First-principles data

Crystal & Space group & Method & Result \\
\hline
intermetallic Ta$_{2}$Nb$_{5}$Sn & I4/mmm & r2SCAN & per-atom electron population of the occupied Sn(5p) states 2.9; DOS-weighted average of E − E$_{F}$ over occupied Sn 5p states -3.22 eV \\
nickel ruthenium antimonide (NiRu$_{3}$Sb$_{12}$) & R-3 & r²SCAN+rVV10 & per-atom electron population of the occupied Ni(3d) states 8.9; DOS-weighted average of E − E$_{F}$ over occupied Ni 3d states -2.11 eV; per-atom electron population of the occupied Ru(4d) states 7.7; DOS-weighted average of E − E$_{F}$ over occupied Ru 4d states -1.85 eV; per-atom electron population of the occupied Sb(5s) states 1.7; DOS-weighted average of E − E$_{F}$ over occupied Sb 5s states -8.99 eV \\
intermetallic YNiRu$_{2}$Ga$_{4}$ & R-3m & r2SCAN & per-atom electron population of the occupied Ga(4s) states 1.0; DOS-weighted average of E − E$_{F}$ over occupied Ga 4s states -7.17 eV; per-atom electron population of the occupied Ga(4p) states 2.1; DOS-weighted average of E − E$_{F}$ over occupied Ga 4p states -3.67 eV \\
barium lead zirconium oxide (Ba$_{2}$PbZrO$_{6}$) & Fm-3m & r2SCAN & per-atom electron population of the occupied Zr(4d) states 1.9; centroid of the occupied Zr 4d PDOS (E$_{VBM}$ = 0) -2.58 eV; per-atom electron population of the occupied O(2p) states 5.1; centroid of the occupied O 2p PDOS (E$_{VBM}$ = 0) -1.50 eV \\